alpha-PbO2 in Pbcn / HSE06 with spin–orbit coupling / intrinsic a-axis conductivity normalised by the relaxation time τ at 300 K: 0.028 ×10¹⁸ per Ω m s / intrinsic a-axis conductivity normalised by the relaxation time τ at 600 K: 0.80 ×10¹⁸ per Ω m s / intrinsic a-axis conductivity normalised by the relaxation time τ at 900 K: 2.9 ×10¹⁸ per Ω m s / conductivity-to-relaxation-time ratio (undoped, b direction, 300 K): 0.028 ×10¹⁸ per Ω m s / conductivity-to-relaxation-time ratio (undoped, b direction, 600 K): 0.77 ×10¹⁸ per Ω m s / conductivity-to-relaxation-time ratio (undoped, b direction, 900 K): 2.8 ×10¹⁸ per Ω m s
Sb4Se3 in No. 166 / r2SCAN with spin–orbit coupling (remark: The undoped crystal's own electrons and holes change the coefficient by 10 μV/K or more up to 10²⁰ per cm³ at 300 K, up to 10²⁰ at 600 K and up to 10²⁰ at 900 K, and the second set's often at heavier doping and lower temperature too. Those values, of which some even have their sign reversed, hang on the overlap, and on giving electrons and holes the same relaxation time. r2SCAN can close a real gap. HSE06 gives these bands no gap) / intrinsic electrical conductivity in the c direction divided by the relaxation time at 300 K: 5.3 ×10¹⁸ per Ω m s / intrinsic electrical conductivity in the c direction divided by the relaxation time at 600 K: 5.2 ×10¹⁸ per Ω m s / intrinsic electrical conductivity in the c direction divided by the relaxation time at 900 K: 6.5 ×10¹⁸ per Ω m s
orthorhombic SiP / r2SCAN with spin–orbit coupling / σ/τ at zero doping and T = 600 K: 1e-05 ×10¹⁸ per Ω m s
BaSr2Te3 in No. 164 / HSE06 with spin–orbit coupling / σ/τ at zero doping and T = 900 K: 2.4e-05 ×10¹⁸ per Ω m s
SrLaTa2O3N3 in P1 / HSE06 with spin–orbit coupling / σ/τ at zero doping and T = 900 K: 3.4e-05 ×10¹⁸ per Ω m s
LaYCu2O2Te2 in P4mm / r2SCAN with spin–orbit coupling / σ/τ at zero doping and T = 600 K: 1.8e-05 ×10¹⁸ per Ω m s
ordered W0.75Mo0.25S2 in No. 187 / HSE06 with spin–orbit coupling / intrinsic electrical conductivity in the c direction divided by the relaxation time at 600 K: 2.4e-06 ×10¹⁸ per Ω m s
Sc2O2Se in No. 194 / HSE06 with spin–orbit coupling / intrinsic a-axis conductivity normalised by the relaxation time τ at 900 K: 2.8e-05 ×10¹⁸ per Ω m s / intrinsic electrical conductivity in the c direction divided by the relaxation time at 900 K: 8.5e-06 ×10¹⁸ per Ω m s